- wurtzite AlN (P63mc), Sc on Al's site next to a vacancy of Al, net spin 2 μB at charge +1 and 3 μB at charge 0, in a metastable form at charge 0: r²SCAN (remark: the spin is unsure; may be a broken-symmetry spin state; the pair isn't bound at some charges; such barriers missed their lab check, and real ones can be far lower) ΔEb for hole capture, q = 0 (classical, from potential energy curves along the configuration coordinate) 0.01 eV, Marcus barrier for valence-band hole capture by the 0 charge state 0.01 eV
- HfO2(-111) (monoclinic, fluorinated, F coverage 18.3 nm⁻²), surface Hf atom (bonded to 4 F and 4 O; 2.2 Å below the adsorbate-free surface's top heavy atom) beside intact adsorbed NH3, adsorbate coverage of 0.76 per nm²: r²SCAN+rVV10 (remark: the surface is metastable, as it has a lower form; a bond of the surface opens) d_min(Hf–F) 1.91 angstrom, largest bond length d(Hf–F) 2.21 angstrom, d_min(Hf–O) 2.10 angstrom, largest bond length d(Hf–O) 2.39 angstrom
- NbN (Fm-3m), under a constant hydrostatic pressure of 8 GPa, in tension along [111], other stresses relaxed, stress and strain counted from the hydrostatic state: r²SCAN (remark: in r2SCAN the structure is unstable, or nearly so, even before it's strained) deformation enthalpy at 40% elongation 1047.6 meV per atom, deformation enthalpy at 42.5% elongation 1187.4 meV per atom, deformation enthalpy at 45% elongation 1331.5 meV per atom, deformation enthalpy at 47.5% elongation 1478.4 meV per atom, deformation enthalpy at 50% elongation 1626.5 meV per atom, deformation enthalpy at 52.5% elongation 1775.0 meV per atom
- (0001) surface of β-Si3N4 bearing 6.0 NH2 and 6.0 NH per square nanometer, band of the N-H stretch of hydrogen-bonded NH bonded to two Si (the higher in wavenumber of 2 such; one mode per cell) at the reacting site after the step N-H* + SiCl4 → N-SiCl3* + HCl, computational cell 1.5 nm² in area: r²SCAN+rVV10 (remark: such values missed their lab check in r2SCAN+rVV10; the product may have lower forms; rough for a hydrogen-bonded group) anharmonic wavenumber ν̃_anh (Morse approximation) 3099 cm^-1
- diamond-cubic Ge (Fd-3m), interstitial Co, at the measured lattice, charge +1, spin 1, about Td symmetry, nucleus: Ge with 4 Ge at 2.45 to 2.49 Å and 1 Co at 2.85 Å, 2.85 Å from the atom with the most spin, mean of 6 alike: r²SCAN on HSE06 geometries (remark: the isotropic part lacks core polarization) ⁷³Ge Fermi contact hyperfine interaction -5.07 MHz, uniaxial part (A∥ − A_iso)/2 of the Ge-73 hyperfine tensor 0.17 MHz
- gas-phase DEA of MoF5(hmds) with loss of a neutral bis(trimethylsilyl)aminyl radical to give MoF5⁻, hmds: bis(trimethylsilyl)amido: ωB97M-V//ωB97X-D3(BJ) (remark: not checked against measurements) Eth (thermochemical, 0 K) -1.03 eV
- bare hex-La2O3(0001), etch step COF2(g) → COF (on 1 La and 1 O) + F (on 3 La), with the surface's La-O formed (COF2 breaking its C-F bond), simulation box with 1.20 nm² in-plane area: r²SCAN+rVV10 (remark: the saddle covers only a later part of the step) ZPE correction to the transition-state energy relative to the separated reactants 0.03 eV
- θ-Al2O3 (C2/m), F on O's site next to Hf on Al's site, in its lowest form at each charge: r²SCAN (remark: not checked against measurements) relaxation volume in charge state 0 13.2 Å^3, rate of change of formation energy with (001) in-plane biaxial tensile strain at charge 0 -286 meV/%, strain derivative of the defect formation energy under uniaxial tension along [100], charge state 0 -101 meV/%
- the reaction MoCl5* + SiI3* → MoCl4* + SiClI3* on Si-terminated hexagonal MoSi2(10-11): harmonic transition-state theory on optB88-vdW//rev-vdW-DF2 (remark: the same calculation in rev-vdW-DF2 missed its lab check on barriers; the surface itself rearranges; the path may rise further; a much lower path may exist; only an estimate, as no saddle converged) log10 of the backward rate constant in site⁻¹ s⁻¹ at 300 °C and unit coverages 4.6
- adsorbate-free Ru(0001), band of the bend of SiH bonded to three Ru (mixed with the antisymmetric stretch of H bonded to Ru and Si; the lower in wavenumber of 2 such; 2 modes per cell) at the reacting site before the step SiH3* → SiH2* + H* (earlier: SiH4 dissociates at its bond to H), computational cell 1.0 nm² in area: r²SCAN+rVV10 (remark: not checked against measurements; other bonds also changed, which the equation doesn't show) IR intensity per cell with the field normal to the surface 0.1 km/mol
- B diffusion into the Si/Ti-terminated Ti5Si3(0001) surface, 2.1 B atoms/nm², from the lowest-energy site within 2.15 Å below the surface to the lowest-energy site at a depth of 2.15–4.3 Å: r²SCAN+rVV10 on rescaled rev-vdW-DF2 geometries (remark: not checked against measurements; the slab may have a lower magnetic state) zero-point-exclusive overall barrier height 3.65 eV
- α-cristobalite SiO2(101) with 4.9 single Si-OH groups per nm², reaction Cr(CO)6 → Cr(CO)5* + CO (neutral ligand's displacement), slab model with a 1.63 nm² lateral cell: r²SCAN+rVV10 zero-point vibrational energy (ZPVE) correction to the barrier height, measured from the adsorbed state -0.07 eV, zero-point energy correction to the transition-state energy relative to the separated reactants -0.05 eV, change in the pre-reaction adsorption energy on including ZPE 0.02 eV, zero-point energy correction to the reaction energy from the separated reactants to the separated products -0.06 eV
- reaction Cu(Cp)* → Cu* + (Cp)* on Cu(111): rev-vdW-DF2 (remark: this method missed its lab check) activation energy from the adsorbed reactant 0.52 eV
- a-InZnO (In:Zn = 2:1), O atom (bonded to 4 In at 2.06 to 2.30 Å), undefected host, quenched structure no. 7: LAK on r²SCAN geometries (remark: such values missed their lab check; a learned potential made the glass) nuclear quadrupole coupling constant C_Q of ¹⁷O 1.80 MHz
- the aqueous oxidation of the Ge-Ge bond of Ge(SiH3)2(OH)-GeH3 (a cluster model of SiGe) by H2O2, 3 further explicit waters, etchant at 1 mol/L, one-step oxidation: r²SCAN-D4/SMD//B3LYP-D4 (remark: this method missed its lab check; another saddle is lower in this method; ωB97M-V's barriers for Ge and SiGe are far above those from measured etch rates) ΔG‡ at 25 °C (maximum rise in G from the reactants or any prior minimum) 112.9 kJ/mol, log10 of the pseudo-first-order Eyring rate constant per bond in s⁻¹ at 25 °C and 1 mol/L etchant -7.0
- adsorbate-free Rh(111), band of the Ti-Cl stretch of Cl bonded to Ti (one mode per cell) at the reacting site before the step TiCl3* → TiCl2* + Cl* (earlier: TiCl4 dissociates at its bond to Cl), computational cell 1.0 nm² in area: GGA-PBEsol (remark: such values missed their lab check in r2SCAN+rVV10) harmonic frequency 438 cm^-1
- rutile stannic oxide (P4_2/mnm), point defect Be_Sn, BTE-RTA, T = 300 K, off-centre Be with q = -2, n_def = 1 × 10^20 cm^-3, phonon–electron scattering omitted: HSE06 (partly with r²SCAN force constants) + T-matrix and Boltzmann transport (remark: the same calculation in r2SCAN missed its lab check on dopants that give free carriers; the defect's scattering is probably a little low) frequency at which the cumulative κL reaches 50% of its total 2.3 THz, phonon MFP at 50% thermal conductivity accumulation 68 nm
- bare Al(111) substrate, ordered monolayer of the phosphonic acid C18H39O3P (R-PO(OH)2 → RPO3H* + ½ H2, R = octadecyl), 3.63 molecules/nm², 1 per cell: rev-vdW-DF2 (remark: this kind of calculation missed its lab check; such changes were mostly too negative; a thicker slab binds a little more weakly) work function change upon coating -1.68 eV
- gas-phase formation of Sn(CH3)4 and Al(CH3)2Cl from Sn(CH3)3Cl and Al(CH3)3 via ligand exchange: ωB97M-V//ωB97X-D3(BJ) (remark: not checked against measurements) molar reaction enthalpy ΔrH at T = 298 K -43.8 kJ/mol, reaction Gibbs free energy (T = 100 °C, p = 1 bar) -41.3 kJ/mol, reaction Gibbs free energy (T = 200 °C, p = 1 bar) -41.0 kJ/mol, reaction Gibbs free energy (T = 300 °C, p = 1 bar) -40.6 kJ/mol, reaction Gibbs free energy (T = 400 °C, p = 1 bar) -40.3 kJ/mol
- Pd2Si (P-62m), W migration by the interstitial mechanism: RPBE on r²SCAN geometries (remark: not checked against measurements; a lower, disordered structure isn't counted; the whole cell distorts, so it may depend on the cell's size) Em in the (001) plane 1.86 eV, activation energy for migration in three dimensions 2.13 eV, dissolution energy of W at the rate-limiting saddle point (reference: bulk tungsten) 4.40 eV
- the gas-phase abstraction Al(C2H5)3 + Cl → Al(CH3CH)(C2H5)2 + HCl: PW6B95-D3(BJ) on a saddle from the learned potential OrbMol-v2 (remark: not checked against measurements; DFT didn't confirm this saddle) TS electronic energy relative to isolated reactants (doublet surface) -69.8 kJ/mol
- gas-phase formation of Nb(CH3)2Cl3 and Al(CH3)2Cl from Nb(CH3)Cl4 and Al(CH3)3 via ligand exchange: CCSD(T)//ωB97X-D3(BJ) (remark: not checked against measurements) molar reaction enthalpy ΔrH at T = 298 K -44.8 kJ/mol
- Cl loss from adsorbed Al(CH3)2Cl to give Al(CH3)2* and Cl* on the Al/Ir termination of IrAl(110) after preadsorption of 2.9 PF3/nm², slab area 1.02 × 10⁻¹⁴ cm² per cell: harmonic transition-state theory on RPBE//rev-vdW-DF2 (remark: no saddle was found on the path; may be too fast, as any rise to the separated fragments isn't counted) log10(sr) at 300 °C, with sr the reactive sticking coefficient without blocking by the layer -8.7
- cubic diamond (carbon), point defect Fe_C, lowest-energy structure taken separately for each charge: HSE lowest principal elastic dipole moment at charge +1 and EF = Ev (positive sign: defect expands the lattice) 22.0 eV, middle principal elastic dipole moment at charge +1, Fermi level at VBM (sign convention: positive expands the crystal) 22.0 eV, largest principal value of the elastic dipole tensor in charge state +1 with the Fermi level at the VBM (positive for lattice expansion) 26.1 eV